DFT results

When one impact of a neutral 25 eV He atom on bare W(100) (incident along the normal, on a line that passes 1.21 Å from W at the top and 1.58 Å from W at the top, slab at 0 K) is calculated with r2SCAN+rVV10 on r2SCAN geometries (remark: not checked against measurements; the slab is thin for this impact; one trajectory, not a mean), the ΔE_lasting = E(relaxed slab with He) + E(whatever left it, at rest) − E(untouched slab) − E(free He) is 5.80 eV.
We ran r2SCAN+rVV10 with HSE06 band edges on the Cr(Cd) defect in zinc blende CdTe in F-43m, #216 (remark: this method missed its lab check on levels) and found that its E_ZPL (electron capture, initial charge +1) is 1.18 eV, its Franck–Condon shift for electron capture at charge +1 is 0.18 eV, its mean phonon energy ħω for electron capture at q = +1 is 15 meV, its lower limit of the Huang-Rhys parameter for electron capture at q = +1 is 12.3, its classical electron capture barrier ΔEb (initial charge +1) is 1.41 eV and its PL band width W(300 K) for electron capture by the +1 state is 0.23 eV.
We ran r2SCAN+rVV10 on one Nb atom on free-standing monolayer 1T-HfS2 with one S vacancy in the upper face (where it lands from below) (remark: the spin state depends on the k-mesh) and found that its Hirshfeld moment on Nb is 0.10 μB and its net spin moment is 1 μB.
We ran HSE06 hybrid DFT on the Sr(Ga) defect in β-Ga2O3 in C2/m, #12 (charge +2, spin 3/2, on the Ga site with 6 O at a mean 2.00 Å, about Cs symmetry, nucleus: O with 3 Ga at 1.92 to 2.07 Å, 5.18 Å from the atom with the most spin) (remark: a lower, rearranged state exists; a state with opposed spins is lower; the ground state is unsure) and found that its net p-electron spin within the atom's projector augmented-wave sphere is 0.370 electrons.